First-principles data

Within r2SCAN+rVV10, Rh3NiGa2 (No. 123) is found to have a density of states within about 0.2 eV of the Fermi level of 0.457 states/eV per atom, a spin polarisation near the Fermi level of -59.58 % and a largest spin moment on one atom of 1.084 μB. Within hybrid DFT (HSE06), the (100) surface of V3Ru5 (Pbam) (5.2 Å film) is found to have a density of states within about 0.2 eV of the Fermi level of 0.638 states/eV per atom. A (100) film of Ta4Ga2C (about 7 Å thick (on the ordered crystal's own axes), with Nb for the outermost Ta) was studied in DFT (r2SCAN), where its density of states within about 0.2 eV of the Fermi level equals 0.631 states/eV per atom. Within r2SCAN+SOC, the (11-20) surface plane of WTiSiC3 (No. 156) (9.5 Å film) is found to have a density of states within about 0.2 eV of the Fermi level of 0.292 states/eV per atom.